Task: estimate the r2SCAN on HSE06 geometries result for a pair made of nitrogen replacing arsenic and oxygen replacing arsenic in gallium arsenide (GaAs) (charge 0, spin 1/2, about Cs symmetry, nucleus: As with 4 Ga at 2.44 to 2.55 Å, 2.55 Å from the atom with the most spin, mean of 2 alike) (remark: this charge is never the stable one).
Answer: ⁷⁵As nuclear quadrupole coupling constant 28.0 MHz and spin density integrated over the atom's Voronoi cell 0.073 electrons